Computed values

SCAN+rVV10 run on scandium silver zirconium selenide (ScAgZrSe4) (space group Imma, No. 74) (remark: doubtful: it includes the strain energy of another functional's geometry) finished: formation energy = -1.36 eV atom⁻¹